DFT results

formula, case, functional, remark, orders of magnitude by which uptake on Mo(110) is faster than on SiOCH at 250 °C, orders of magnitude by which uptake on Mo(110) is faster than on SiOCH at 400 °C, orders of magnitude by which uptake on Mo(110) is faster than on SiOCH at 550 °C
"bare Mo(110) vs. methylated a-SiO2 as a SiOCH model (2.8 nm⁻² Si-CH3, 1.4 nm⁻² OH)", "initial uptake of MoCl5 after the inhibitor 3-hexyne (100 Pa; a layer with a one-molecule gap in each cell wherever it stays), partial pressure of the precursor: 10 Pa", transition-state theory on optB88-vdW//r2SCAN+rVV10 (no better than guessing on published processes), "r2SCAN+rVV10 missed its lab check on sticking probabilities; first steps on ideal surfaces, not a film's selectivity; one patch of a glass that a learned potential made; the slab may have a lower form; this approach missed its lab check on selectivity; uptake on Mo(110) may be too high", 2.3, 2.9, 3.2